First-principles data

At the r2SCAN level, Co4PtGa5 (P4/mmm) shows an average Co Bader charge of -0.31 e, an average Pt Bader charge of -0.86 e and an average Ga Bader charge of 0.42 e.

At the r2SCAN level, YZrAl2 (Pmmm) shows an average Y Bader charge of 1.25 e, an average Zr Bader charge of 0.79 e and an average Al Bader charge of -1.02 e.

According to r2SCAN, LaScPd (P4/nmm) has an average La Bader charge of 0.99 e, an average Sc Bader charge of 1.42 e and an average Pd Bader charge of -2.41 e.

At the r2SCAN level, CaPd2In4 (Pnma) shows an average Ca Bader charge of 1.37 e, an average Pd Bader charge of -1.01 e and an average In Bader charge of 0.16 e.

According to r2SCAN, CuGa2 (Fm-3m) has an average Cu Bader charge of -0.49 e and an average Ga Bader charge of 0.25 e.

According to r2SCAN, Ag3SeF (P21/c) has an average Ag Bader charge of 0.43 e, an average Se Bader charge of -0.52 e and an average F Bader charge of -0.77 e.

According to r2SCAN, orthorhombic URe2 has an average U Bader charge of 1.19 e and an average Re Bader charge of -0.59 e.

According to r2SCAN, Hf2Ta4Al3C3 (C2/c) has an average Hf Bader charge of 1.56 e, an average Ta Bader charge of 1.05 e, an average Al Bader charge of -0.39 e and an average C Bader charge of -2.04 e.

At the r2SCAN level, La2Pd2In (Cmmm) shows an average La Bader charge of 1.44 e, an average Pd Bader charge of -1.08 e and an average In Bader charge of -0.72 e.

According to r2SCAN+U+rVV10, K3Mn2SnCl9 (P-3m1) has an average K Bader charge of 0.90 e, an average Mn Bader charge of 1.45 e, an average Sn Bader charge of 1.37 e and an average Cl Bader charge of -0.78 e.

At the r2SCAN level, Y3Pt3In2Sn (Amm2) shows an average Y Bader charge of 1.75 e, an average Pt Bader charge of -1.80 e, an average In Bader charge of 0.08 e and an average Sn Bader charge of 0.01 e.

According to r2SCAN+rVV10, CsRbCdI4 (P21/m) has an average Cs Bader charge of 0.84 e, an average Rb Bader charge of 0.84 e, an average Cd Bader charge of 0.78 e and an average I Bader charge of -0.62 e.